Simulation summary

DFT-LDA gives the (102) surface of Ta5Mo [P4/mmm] an E_vac − EF of 4.64 eV. r2SCAN meta-GGA gives a (1 1 1)-oriented surface of tetragonal HfNiRh2 [P4/mmm, No. 123] an E_vac − EF of 4.52 eV. r2SCAN meta-GGA predicts that a (0001)-oriented surface of trigonal HfZr3N2 [P-3m1, No. 164] has an E_vac − EF of 4.36 eV. r2SCAN meta-GGA predicts that the (100) surface of La2Ni9Al [Cmmm] has an E_vac − EF of 3.64 eV.